With DFT-r2SCAN, we obtain for the (100) facet of CoPt8 (space group I4/mmm) (film thickness 12.4 Å) a surface energy of 2.24 J/m².
With DFT-HSE06, we obtain for the (110) facet of D03 Fe3Ge (film thickness 6.0 Å) (remark: doubtful: it includes the strain energy of another functional's geometry) a surface energy of 1.27 J/m².
Calculations on the (101) surface of Ru2CoAl3 (space group P4/mmm) (11.1 Å film) with DFT-r2SCAN (remark: doubtful: it includes the strain energy of another functional's geometry) yield a surface energy of 2.73 J/m².
With MACE-MPA-0 (machine-learned potential), we obtain for the (11-20) facet of RhPt3 (space group R-3m) (film thickness 6.9 Å) a surface energy of 2.08 J/m².
Calculations on the (100) surface of Ag3Sn (space group Imm2) (6.3 Å film) with DFT-r2SCAN yield a surface energy of 0.65 J/m².
With DFT-r2SCAN, we obtain for the (010) facet of CaMn2Bi2 (space group P21/m) (film thickness 6.1 Å) (remark: not the ground state; doubtful: it includes the strain energy of another functional's geometry) a surface energy of 0.74 J/m².
With DFT (LDA), we obtain for the (001) facet of Fe (space group Fm-3m) (film thickness 3.4 Å) (remark: doubtful: it includes the strain energy of another functional's geometry) a surface energy of 3.62 J/m². In experiments on Fe (phase not stated), the mean surface energy is 2 J/m² (high temperature, creep of wires).
With DFT-PBEsol, we obtain for the (0001) facet of YbHg3 (space group P63/mmc) (film thickness 9.9 Å) a surface energy of 0.67 J/m².